Computed values

Calculations on BaTiO₃ in the perovskite structure with 1 Ta and 1 N substituting for Ti and O, respectively, per 8 f.u. (lowest-energy config. found, stress = 0, SG Cm, pseudocubic a ≤ b ≤ c) with PBEsol on r²SCAN+rVV10 geometries (remark: not checked against measurements) yield an average a-axis dynamical effective charge of tantalum of 7.13 e, an average Ta Born charge Z* parallel to b of 7.13 e, a site-averaged BEC of Ta along c of 7.97 e, an average a-axis dynamical effective charge of oxygen of -3.09 e, an average O Born charge Z* parallel to b of -3.09 e and a site-averaged BEC of O along c of -2.86 e. With PBEsol on r²SCAN+rVV10 geometries, we obtain for a perovskite (BaTiO₃)_8 cell with In occupying 1 and Ta occupying 1 of the Ti positions (lowest-energy config. found, stress = 0, SG Cm, pseudocubic a ≤ b ≤ c) (remark: not checked against measurements) an average a-axis dynamical effective charge of tantalum of 7.88 e, an average Ta Born charge Z* parallel to b of 7.88 e, a site-averaged BEC of Ta along c of 6.54 e, an average a-axis dynamical effective charge of indium of 4.22 e, an average In Born charge Z* parallel to b of 4.22 e and a site-averaged BEC of In along c of 4.09 e.